PBEsol + Boltzmann transport with electron-phonon scattering gives AlB2-type TiB2 [P6/mmm] (remark: the same calculation in r2SCAN missed its lab check on Hall coefficients for a constant mean free path) an ordinary Hall effect (OHE) coefficient in a weak a-axis magnetic field at 295 K (negative for electrons) of -33.7 ×10⁻¹⁰ m³/C, a low-field ordinary RH (295 K, H ∥ c) of -22.5 ×10⁻¹⁰ m³/C, an ordinary ⟨RH⟩ (295 K, B → 0, orientation average) of -29.9 ×10⁻¹⁰ m³/C and a phonon-limited Hall mobility at 295 K from direction-averaged transport coefficients of 480 cm²/(V s).

DFT-r2SCAN gives Zn at the N position (Zn_N) in TiAlN₂ [I4₁/amd] (ordered phase of the alloy) a net Bader charge of zinc of -1.69 e, a magnetic moment on the Zn atom of 0.0 Bohr magnetons, a defect relaxation volume of 13.7 Å³, a minimum Zn-Ti distance of 2.22 angstrom and a minimum Zn-Al distance of 2.24 angstrom.

rev-vdW-DF2 on r²SCAN+rVV10 geometries predicts that an Bi adatom on suspended graphene containing a divacancy (DV) (remark: not checked against measurements; leaving the opening costs more) has a permeation barrier across the sheet, referenced to the landing site of 2.55 eV.

r²SCAN+rVV10 predicts that the reaction Hf(NEtMe)4 → C12H31HfN4* + H* (by C-H scission, with further changes of bonds; Hf(NEtMe)4 = tetrakis(ethylmethylamido)hafnium) on clean TiSi₂(001) with the C54 structure (1.57 nm² supercell) (remark: not checked against measurements; other bonds change too; the slab has a lower form) has a reaction energy from the separated reactants to the adsorbed products of -2.40 eV.

harmonic transition-state theory on r²SCAN+rVV10//rev-vdW-DF2 predicts that Me-amd ligand loss from AlH₂(Me-amd)* to give AlH₂* and Me-amd* on the (111) surface of rhodium (Me-amd: N,N'-dimethylacetamidinate) (remark: the same calculation in rev-vdW-DF2 missed its lab check on barriers; a bond is so stretched that an adsorbate may be little more than its pieces; the slab's lower magnetic state isn't used) has a 200 °C forward rate constant, log10(k/s⁻¹) of 2.5, a 300 °C forward rate constant, log10(k/s⁻¹) of 3.8, a 400 °C forward rate constant, log10(k/s⁻¹) of 4.7 and a log10 of the backward rate constant in site⁻¹ s⁻¹ at 300 °C and unit coverages of 11.2.

r²SCAN+rVV10//rev-vdW-DF2 predicts that the reaction Mo(acac)3(g) + 9 HCOOH(g) → Mo(s) + 24 CO(g) + 39/2 H2(g) (acac: acetylacetonate) (remark: this method missed its lab check, putting depositions too far uphill) has an E_elec(products) − E_elec(reactants) of 36.27 eV, a Gibbs free energy of reaction at 200 °C and 1 bar partial pressure of each gas of 8.63 eV, a Gibbs free energy of reaction at 300 °C and 1 bar partial pressure of each gas of 3.97 eV and a Gibbs free energy of reaction at 400 °C and 1 bar partial pressure of each gas of -0.71 eV.

scalar-relativistic r²SCAN predicts that an isolated neutral C–Tc atom pair (lowest-energy electronic solution found, vs. two non-interacting atoms) (remark: not checked against measurements; r2SCAN's free Tc atom has a configuration that isn't the lowest in CCSD(T)) has an E_int at R = 0.7 Å of 177.4 eV, an E_int at R = 0.8 Å of 100.6 eV, an E_int at R = 0.9 Å of 54.52 eV, an E_int at R = 1 Å of 28.00 eV, an E_int at R = 1.1 Å of 12.79 eV and an E_int at R = 1.2 Å of 3.986 eV.

ωB97X-D3(BJ) gives the transition state of the gas-phase reaction Al(CH3)3 + cyclo[OSiH2OSiH2OSiH2] → Al(OSiH2OSiH2OSiH2CH3)(CH3)2 (singlet path; second reactant: a molecular model of a siloxane ring of three Si; surface modeled: silica) a r(Si–C) for the bond being formed of 2.14 angstrom and a Mayer bond order of the incipient Si···C bond of 0.69.

r²SCAN+rVV10//rev-vdW-DF2 gives the reaction Co(CH2CHCH2)(CO)3(g) + AlH(CH3)2(g) → CoAl(s) + 5/2 C2H2(g) + 3 CO(g) + 7/2 H2(g) (remark: this method missed its lab check, putting depositions too far uphill) an E_elec(products) − E_elec(reactants) of 8.03 eV, a Gibbs free energy of reaction at 200 °C and 1 bar partial pressure of each gas of 2.95 eV, a Gibbs free energy of reaction at 300 °C and 1 bar partial pressure of each gas of 2.07 eV and a Gibbs free energy of reaction at 400 °C and 1 bar partial pressure of each gas of 1.18 eV.

ωB97M-V//ωB97X-D3(BJ) predicts that the gas-phase dissociative ionization e⁻ + RhCp(CO)(py) → RhCp(CO)⁺ + pyridine + 2 e⁻ (py: pyridine) (remark: not checked against measurements) has a 0 K thermochemical threshold energy of 8.18 eV.

ωB97M-V/SMD//B3LYP-D4 with no outer waters predicts that the aqueous conversion of [SiO(H2SiO4)(OH)2]²⁻ (tetrahedral, singlet, ligand bound by 1 O, protonated at O ×2) to [Si(H2SiO4)(OH)4]²⁻ (trigonal bipyramidal, singlet, ligand bound by 1 O, protonated at O ×2) (balanced by liquid water; ligand, in any protonation state: silicate) (remark: not checked against measurements) has a ΔG⦵ at 25 °C of 22.5 kJ mol⁻¹.

DFT-PBEsol predicts that Cr on Cu's site at the 1/2⟨110⟩ 60° dislocation in Cu [Fm3̄m] (dislocation with b = 1/2⟨110⟩ lying along ⟨110⟩ in the (111) slip plane, defect–image distance 7.6 Å along the line) (remark: the same calculation in r2SCAN missed its lab check) has a segregation energy to the dislocation, sign chosen so that positive means attraction of 0.14 eV.

PBEsol ΔSCF on r²SCAN+rVV10 geometries gives an F atom (in F4P; bonded to P; F-P 1.59 Å; one of 2 alike) of reacted PF5 (split into F4HOP (with OH from the slab, with no bond to the surface) and F (on Al)) on hydroxylated (0001) surface of α-Al₂O₃ with a bridging OH density of 15.3 nm⁻² (areal coverage of 0.73 per square nanometer) (remark: not checked against measurements; other products may be lower) a F 1s binding energy shift relative to the average over inequivalent F atoms bonded to P in gas-phase PF₅ of -3.31 eV.

DD-r²SCAN predicts that a pair made of an O-site vacancy and Al at the Zn position (V_O–Al_Zn) in InGaZnO₄ [P2/m] (cation-ordered cell, O site with 3 In + 1 Zn neighbours and average bond length 2.12 Å, M = 0 μB at charge +3, M = 1 μB at charge +2) (remark: one charge is never the lowest (negative U); the pair isn't bound at some charges) has a transition level ε(3+/2+) measured from the VBM of 3.09 eV and a transition level ε(3+/2+) measured down from the CBM of 1.00 eV.

LAK on r²SCAN geometries predicts that an O atom (bonded to 3 In and 1 Zn at 2.06 to 2.29 Å) in amorphous multicomponent oxide with In, Ga and Zn cations in a mole ratio of 4:1:1 (quenched sample no. 2, free of defects) (remark: such values missed their lab check; a learned potential made the glass) has an oxygen-17 quadrupolar coupling C_Q of -3.24 MHz.

DFT-HSE06 predicts that yttrium-doped wurtzite Al₀.₈₃Sc₀.₁₇N (8.33% of cation sites) (fully relaxed, single Al₃₆Sc₈Y₄N₄₈ SQS, single domain) (remark: the same calculation in r2SCAN+rVV10 missed its lab check) has a piezoelectric tensor component d33 of 14.6 pm/V, a piezoelectric tensor component d31 of -5.6 pm/V, a piezoelectric tensor component d15 of -3.0 pm/V and an effective piezoelectric coefficient d33,f of a clamped film along c of 8.87 pm/V.

HISS gives an O vacancy near the interface of amorphous Al2O3 on amorphous InGa3Zn2O8 (5.0 Å into the amorphous InGa3Zn2O8 from interface 1, at a site bonded to 2 Ga + 2 Zn) (remark: one site in one model; a metastable level in HSE06; includes a wider rearrangement of the stack; the same calculation in HSE06 missed its lab check) a thermodynamic charge-state transition energy (+1/0) measured from the valence band top of amorphous InGa₃Zn₂O₈ of 2.64 eV.

ωB97M-V//ωB97X-D3(BJ) predicts that the gas-phase dissociation B(NHMe)3⁺ → B(NHMe)2 + NHMe⁺ (rearranged) (remark: not checked against measurements) has a dissociation energy D_0 of 3.04 eV.

DFT-HSE06 predicts that a pair made of a substitutional Zn impurity and a substitutional Ge impurity (Zn_Si–Ge_Si) in Si (charge 0, spin 1, about Cs symmetry, nucleus: Si with 3 Si at 2.33 to 2.35 Å and 1 Zn at 2.44 Å, 3.92 Å from the atom with the most spin, mean of 2 alike) (remark: the ground state is unsure; the isotropic part lacks core polarization) has a ²⁹Si isotropic hyperfine coupling constant of -38.2 MHz and an anisotropic HF interaction constant b for ²⁹Si (defined by A∥ = a + 2b) of -15.0 MHz.

DFT-HSE06 gives a pair made of an interstitial F atom and N at the O position (Fᵢ–N_O) in alpha-quartz SiO₂ [P3₂21] (most stable configuration of each charge state) (remark: not checked against measurements) a relaxation volume of the defect with charge -1, electron chemical potential at the VBM of 29.5 Å³ and a V_rel (q = -1, EF = CBM) of 12.7 Å³.

rev-vdW-DF2 on r²SCAN+rVV10 geometries gives the reaction Si-H + H2S → Si-SH + H2 of one molecule with one Si-H bond in Si₄₄N₆₂H₂₆ model of a-SiN:H with 20% hydrogen content (for one typical Si–H bond of length 1.48 Å, with Si bound to 2 H and 2 N and the departing H bound to 1 Si) (remark: barely checked against measurements; the glass is a bond-switching model; other bonds change too; probably about 0.2 eV too low, to judge by coupled cluster on molecules) a transition state energy ETS (referenced to the free gas and pristine glass) of 1.96 eV.

ωB97M-V//PBE0-D3(BJ) gives gaseous RuO (remark: spin-orbit coupling is treated only roughly) an energy of the broken-symmetry triplet relative to the quintet of 35.8 kJ/mol and an energy of the broken-symmetry singlet relative to the quintet of 59.4 kJ/mol.

harmonic transition-state theory on RPBE//rev-vdW-DF2 gives the reaction Al(N(CH3)2)3* + CuI* → Al(N(CH3)2)3I* + Cu* on Al-terminated θ-CuAl2(001) (remark: the saddle is only one stage's, and another may be higher; DFT didn't follow the whole path) a log10 of the site-normalized forward rate constant in s⁻¹ at unit coverages, 200 °C of -3.5, a log10 of the site-normalized forward rate constant in s⁻¹ at unit coverages, 300 °C of -0.9 and a log10 of the site-normalized forward rate constant in s⁻¹ at unit coverages, 400 °C of 1.0.

r²SCAN+rVV10 gives Zr-doped monoclinic (P21/c) HfO₂ with 25% of the cation sites substituted, the dopants filling adjacent cation planes in turn, normal to the polar phase's c axis (Hf₂₄Zr₈O₆₄ periodic cell, no epitaxial constraint, relaxed lattice) an average low-frequency dielectric constant at constant strain of 17.9, a smallest eigenvalue of the static εr tensor at zero strain change of 14.6, an intermediate principal low-frequency dielectric constant at constant strain, ionic plus electronic of 18.6 and a largest principal static dielectric constant at fixed strain of 20.4.